Computed values

interstitial H in a-InGaZnO$_4$ at a reduced density of 4.75 g/cm³ (168-atom sample no. 4, Fermi level at the conduction band minimum, against ½H2) was studied in HSE06 (relaxed in HSE06) (remark: a learned potential made the glass; the activation energy is too high, to judge by measurements), where its ΔE$_f$(min) + ΔE$_m$(long-range) for charge state +1 equals 0.58 eV. an O vacancy in amorphous In2O3 (mean over samples, Fermi level at the conduction band minimum, against ½O2) was studied in DD-PBE0 (remark: a learned potential made the glass; not checked against measurements), where its ΔE$_f$(min) + ΔE$_m$(long-range) for charge state +2 equals 2.74 eV.